compound & system & theory & remark & Cu 2p3/2 core-level binding energy (CLBE, Fermi-level reference, aligned to one measured peak) [eV] & Cu 2p3/2 chemical shift referenced to the substrate's own Cu 2p3/2 line [eV] \\
\hline
pristine Cu(100) & surface Cu atom (bonded to 8 Cu, and to O of the adsorbate; 0.1 Å above the adsorbate-free surface's top heavy atom; one of 2 alike) beside intact adsorbed acetylacetone (enol), surface coverage 0.99 nm⁻² & PBEsol ΔSCF on r2SCAN+rVV10 geometries & its lab check passed, but had no case like this & 932.38 & -0.43 \\